crystal; space group; case; method; remark; result
a-In–Ga–Zn–O with cation ratio In:Ga:Zn = 4:2:3; -; "Zn atom (bonded to 4 O; 3.95 Å from the defect) at an O vacancy holding two H (charge +2; as one H on metal and a hydroxyl; the missing O was bonded to 2 In and 2 Ga; nearest metals Ga at 1.8 Å, Ga at 2.2 Å, In at 2.4 Å, In at 2.5 Å and Zn at 3.5 Å)"; r2SCAN; "not checked against measurements; a learned potential made the glass; without the cell's charged background, about 0.2 eV higher per unit of positive charge; with the core hole its sign may differ"; "initial-state Zn 1s binding-energy shift (relative to its element's mean in the defect-free film) 0.17 eV; initial-state Zn 1s binding-energy shift (relative to the same atom without the defect) 0.35 eV"
(0001)-oriented α-Al2O3 with a hydroxylated surface, 15.3 bridge-bonded OH per nm²; -; "reaction O-H* + O-AlCl2* → (O)2AlCl* + HCl (later ligand exchange; following O-H* + AlCl3 → O-AlCl2* + HCl; the grafted Al is bonded to one O and two OH of the surface), periodic surface cell, 1.37 nm²"; rev-vdW-DF2//r2SCAN+rVV10; not checked against measurements; "reaction energy (to the separated products) 0.79 eV; reaction energy (to the separated products, at the best site found) 0.71 eV; reaction energy (to the adsorbed products, before desorption) 0.38 eV; desorption energy of the gaseous product 0.41 eV"
pristine Ru(0001); -; "reaction [C5H14NSi]* + HfCp(OMe)3 → OMe* + [C5H14NSi]Hf(C5H5)(OMe)2* (HfCp(OMe)3 = (cyclopentadienyl)trimethoxohafnium) at a full inhibitor layer of (dimethylamino)trimethylsilane (bound by SiMe3(NMe2) → SiC5H14N* + ½ H2; 1.9 per nm²), simulation cell cross-section 1.57 nm²"; optB88-vdW//r2SCAN+rVV10; "not checked against measurements; an unconfirmed saddle"; "transition-state energy (relative to the separated reactants) 1.40 eV; activation barrier (from the adsorbed state) 2.12 eV"
SiO2 on Si(001); -; "O atom (bonded to 2 Si at 1.58 to 1.81 Å with an angle of 139°; 0.0 Å from the defect's centre; 4.0 Å into the amorphous SiO2 from the interface) at an O dangling bond (backed by one Si) (charge -1; 4.0 Å into the amorphous SiO2 from the interface) in a stack"; HSE06; one small model of the interface; intrinsic-atomic-orbital (IAO) charge of O (ground state) -0.94 e
AlMe3 adsorbed on Si(111) with one H on each top Si atom; -; molecular adsorption, coverage 0.87 nm⁻²; RPBE-D3//r2SCAN+rVV10; not checked against measurements; adsorption energy (against half a free Al2Me6 molecule) 0.00 eV
Ge; Fd-3m, No. 227; H interstitial at an extrinsic (111) SF, in the q = +1 charge state; HSE06 on r2SCAN geometries (VASP); not checked against measurements; segregation energy (on the lowest site in or beside the fault, negative if bound) -0.085 eV
cyclo[CCCHCHCHCH] adsorbed on the mixed Ru/Si-terminated (110) surface of CsCl-type RuSi; -; -; rev-vdW-DF2; -; "shortest bond from adsorbate C to surface Si 1.93 Å; shortest bond from adsorbate C to surface Ru 2.06 Å; longest C-C bond length within the adsorbate 1.42 Å"
w-AlN; -; interstitial C atom, defect charge +4, point group C3v; PBEsol at r2SCAN's lattice; -; mean distance from C to 3 N neighbours (for the defect's C) 1.387 Å
Hf; P63/mmc; neutral Hf vacancy; optB86b-vdW on r2SCAN geometries; not checked against measurements; formation energy 2.32 eV
amorphous oxide of In and Ga in the atomic ratio 1:2; -; "O atom (of a hydroxyl; neighbours Ga at 2.09 Å (which has 5 O), In at 2.22 Å (6 O), Ga at 2.30 Å (5 O); H at 0.978 Å; 0.98 Å from the defect) at interstitial H (charge -1; as a hydroxyl; nearest metals Ga at 2.5 Å, In at 2.6 Å, Ga at 2.6 Å, In at 2.8 Å and Ga at 2.9 Å)"; LAK on r2SCAN geometries; "such values missed their lab check; a learned potential made the glass; metals trap two of the electrons, and in HSE06 such forms are almost never as stable as charge +1; includes a lasting rearrangement of the glass"; "quadrupole coupling C_Q of ¹⁷O -5.05 MHz; field-gradient asymmetry η 0.61"
gaseous OsO; -; name: osmium monoxide; B2GP-PLYP-D3(BJ)//ωB97X-D3(BJ); "a ground state's spin is unsure; lacks the spin-orbit correction"; "electronic energy of the triplet relative to the singlet -0.03 eV; electronic energy of the quintet relative to the singlet 0.04 eV"
gas-phase reaction Sn(NEt2)4 + H2O → Sn(NEt2)3(OH) + HNEt2; -; -; transition-state theory on PBE0-D3(BJ); "not checked against measurements; the barrier from the reactants' complex may be much higher"; "log10 of the rate per molecule in s⁻¹ under 100 Pa of the co-reactant (200 °C) 1.6; log10 of the rate per molecule in s⁻¹ under 100 Pa of the co-reactant (300 °C) 1.7; log10 of the rate per molecule in s⁻¹ under 100 Pa of the co-reactant (400 °C) 1.7"
interstitial O at the coincidence interface of tetragonal MoSi2(110) with β-Si3N4(0001); -; area per solute 0.53 nm², supercell with 3:1 surface cells, rotation angle 29.9°, in-plane strains in Si3N4 of 3.1% and 2.8%; r2SCAN; "not checked against measurements; an idealized interface, with no sites tried inside the Si3N4; the fracture surfaces are metastable; includes a transfer of charge that parted faces wouldn't have"; free-surface segregation energy from an interstitial site in bulk MoSi2 (negative if bound) (solute on the Si3N4 fracture surface) -1.74 eV
gas-phase reaction SbI3 + NH3 → SbI2(NH2) + HI; -; -; r2SCAN-D4//PBE0-D3(BJ); not checked against measurements; reaction enthalpy at 298 K 90.7 kJ/mol
gas-phase dissociative electron attachment e⁻ + YH(OMe)2 → Y(OMe)2 + H⁻; -; -; ωB97M-V//ωB97X-D3(BJ); not checked against measurements; thermochemical threshold energy at 0 K 2.27 eV
reaction AlH3I(a) → AlH2I(a) + H(a) on Al-terminated γ-TiAl(110); -; -; rev-vdW-DF2; "this method missed its lab check; a bond is so stretched that an adsorbate may be little more than its pieces"; activation barrier from the adsorbed reactant 0.13 eV